We ran r2SCAN+U on Ni6O5(O2) [P-3m1] and found that its crystal density is 6.44 g/cm^3.
When Ba1 Se2 Sn2 Te1 [P-3m1] is calculated with r2SCAN+rVV10, the crystal density is 5.76 g/cm^3, the E_hull (compound itself excluded from the hull) is 83 meV atom⁻¹ and the E_coh per atom is 3.83 eV atom⁻¹.
When Li2 Se4 Si1 Zn1 [I-42m] is calculated with r2SCAN+rVV10, the crystal density is 3.98 g/cm^3, the E_hull (compound itself excluded from the hull) is 23 meV atom⁻¹ and the E_coh per atom is 3.52 eV atom⁻¹.
When Cs2 La1 Nd1 Se4 [P2/m] is calculated with r2SCAN+rVV10, the crystal density is 5.14 g/cm^3 and the E_hull (compound itself excluded from the hull) is 2 meV atom⁻¹.
When Cu3 I1 Se48 Ti24 Zn1 [Pm] is calculated with r2SCAN+rVV10, the crystal density is 4.78 g/cm^3, the E_hull (compound itself excluded from the hull) is 32 meV atom⁻¹, the E_coh per atom is 4.62 eV atom⁻¹ and the N(EF) is 0.37 per eV per atom.
When Al1 O3 Ti6 [R-3m] is calculated with r²SCAN, the crystal density is 4.81 g/cm^3, the E_coh per atom is 5.81 eV atom⁻¹ and the N(EF) is 0.32 per eV per atom.
We ran r²SCAN on Hf2 N5 Nb1 Rb1 Zr1 [R3m] and found that its crystal density is 8.77 g/cm^3, its E_hull (compound itself excluded from the hull) is 55 meV atom⁻¹, its E_coh per atom is 6.49 eV atom⁻¹ and its N(EF) is 0.15 per eV per atom.
We ran r2SCAN+rVV10 on Ba3 C1 Cs1 F4 N5 [Cmme] and found that its crystal density is 4.43 g/cm^3, its E_hull (compound itself excluded from the hull) is 17 meV atom⁻¹ and its E_coh per atom is 5.20 eV atom⁻¹.
We ran GGA-PBEsol on Ir4 Sc5 Sn1 [P4/m] and found that its crystal density is 10.70 g/cm^3, its E_hull (compound itself excluded from the hull) is 63 meV atom⁻¹ and its N(EF) is 0.57 per eV per atom.
When Ca2 F6 Th1 [P6₃/mmc] is calculated with r2SCAN+rVV10, the crystal density is 5.48 g/cm^3, the E_hull (compound itself excluded from the hull) is 132 meV atom⁻¹ and the E_coh per atom is 5.75 eV atom⁻¹.
When Pd5 Sb1 [Cmmm] is calculated with r²SCAN, the crystal density is 11.50 g/cm^3, the E_hull (compound itself excluded from the hull) is 23 meV atom⁻¹, the E_coh per atom is 4.13 eV atom⁻¹ and the N(EF) is 0.54 per eV per atom.
When Ni5Ge3 [I4/mmm] is calculated with r²SCAN, the crystal density is 9.02 g/cm^3, the E_hull (compound itself excluded from the hull) is 194 meV atom⁻¹, the E_coh per atom is 4.44 eV atom⁻¹ and the N(EF) is 0.47 per eV per atom.
We ran r2SCAN+rVV10 on Cd1 Hf2 O7 Pd1 [Cmcm] and found that its crystal density is 9.06 g/cm^3 and its E_coh per atom is 6.04 eV atom⁻¹.
We ran r²SCAN on Ge1 Hf1 Pt1 [Pnma] and found that its crystal density is 14.71 g/cm^3, its E_coh per atom is 6.27 eV atom⁻¹ and its N(EF) is 0.051 per eV per atom.
We ran r²SCAN on Cu3 Ge1 Mg2 [P6₃/mmc] and found that its crystal density is 5.96 g/cm^3, its E_hull (compound itself excluded from the hull) is -36 meV atom⁻¹, its E_coh per atom is 3.38 eV atom⁻¹ and its N(EF) is 0.21 per eV per atom.
We ran r²SCAN on Hf5 N6 [C2/m] and found that its crystal density is 11.90 g/cm^3, its E_hull (compound itself excluded from the hull) is 11 meV atom⁻¹, its E_coh per atom is 7.39 eV atom⁻¹ and its N(EF) is 0.22 per eV per atom.
When Sn5As6 [P-3m1] is calculated with r²SCAN, the crystal density is 6.00 g/cm^3, the E_hull (compound itself excluded from the hull) is 40 meV atom⁻¹, the E_coh per atom is 3.08 eV atom⁻¹ and the N(EF) is 0.14 per eV per atom.
We ran r²SCAN on C16 Sc7 W9 [R-3m] and found that its crystal density is 10.23 g/cm^3, its E_hull (compound itself excluded from the hull) is 35 meV atom⁻¹, its E_coh per atom is 7.33 eV atom⁻¹ and its N(EF) is 0.28 per eV per atom.
We ran r2SCAN+rVV10 on Lu1 O6 Pb2 Ta1 [P2₁/c] and found that its crystal density is 10.21 g/cm^3, its E_hull (compound itself excluded from the hull) is 5 meV atom⁻¹ and its E_coh per atom is 6.28 eV atom⁻¹.
When Ba3 N28 Si16 Y2 Zr2 [Cm] is calculated with r²SCAN, the crystal density is 4.43 g/cm^3, the E_hull (compound itself excluded from the hull) is 38 meV atom⁻¹ and the E_coh per atom is 6.01 eV atom⁻¹.
We ran r²SCAN on Co5 Pt4 [C2/m] and found that its crystal density is 15.11 g/cm^3, its E_coh per atom is 5.22 eV atom⁻¹ and its N(EF) is 0.742 per eV per atom.
We ran GGA-PBEsol on As1 C4 Hf1 Nb2 Ti2 [P6₃/mmc] and found that its crystal density is 8.09 g/cm^3, its E_hull (compound itself excluded from the hull) is -8 meV atom⁻¹ and its N(EF) is 0.43 per eV per atom.
When Cr7 Gd8 O24 [P-1] is calculated with r²SCAN, the crystal density is 7.51 g/cm^3, the E_hull (compound itself excluded from the hull) is 32 meV atom⁻¹ and the E_coh per atom is 6.28 eV atom⁻¹.
We ran r²SCAN on cubic antiperovskite Ba₃SbN and found that its crystal density is 5.43 g/cm^3 and its E_coh per atom is 3.71 eV atom⁻¹.
When Cs3 S4 Se1 [P-1] is calculated with r2SCAN+rVV10, the crystal density is 3.58 g/cm^3, the E_hull (compound itself excluded from the hull) is 43 meV atom⁻¹ and the E_coh per atom is 3.09 eV atom⁻¹.
When Ca1 O12 Ti4 Zn3 [Im-3] is calculated with r²SCAN, the crystal density is 5.01 g/cm^3, the E_hull (compound itself excluded from the hull) is 44 meV atom⁻¹ and the E_coh per atom is 5.77 eV atom⁻¹.
When Au2 Bi3 La5 Sb2 [P-3m1] is calculated with r2SCAN+D4, the crystal density is 8.61 g/cm^3, the E_hull (compound itself excluded from the hull) is 44 meV atom⁻¹ and the N(EF) is 0.46 per eV per atom.
When Ag2 Br4 Zn1 [Fd-3m] is calculated with r²SCAN, the crystal density is 5.36 g/cm^3, the E_hull (compound itself excluded from the hull) is 22 meV atom⁻¹ and the E_coh per atom is 2.47 eV atom⁻¹.
When YMg₂ Laves phase is calculated with r²SCAN, the crystal density is 2.93 g/cm^3, the E_hull (compound itself excluded from the hull) is -7 meV atom⁻¹, the E_coh per atom is 2.63 eV atom⁻¹ and the N(EF) is 0.90 per eV per atom.
We ran r²SCAN on As3 Ge1 N4 Sr12 [Im-3] and found that its crystal density is 4.39 g/cm^3, its E_hull (compound itself excluded from the hull) is 22 meV atom⁻¹, its E_coh per atom is 3.64 eV atom⁻¹ and its N(EF) is 0.42 per eV per atom.
When O7 Sr2 Ta2 [Fd-3m] is calculated with r²SCAN, the crystal density is 7.16 g/cm^3, the E_hull (compound itself excluded from the hull) is 56 meV atom⁻¹ and the E_coh per atom is 6.85 eV atom⁻¹.
When Be2 Cu1 Ga1 Te4 [Pmn2₁] is calculated with r2SCAN+rVV10, the crystal density is 5.59 g/cm^3, the E_hull (compound itself excluded from the hull) is 21 meV atom⁻¹ and the E_coh per atom is 3.49 eV atom⁻¹.